First-principles data

According to HSE06, BaZrAsPO₈ (Cm) ((001) in-plane biaxial strain of -2.4%) has a calculated min. direct gap of 6.074 eV.
According to MS1, Ga₄B₃As₇ (R3m) has a calculated VBM–CBM gap of 0.63 eV.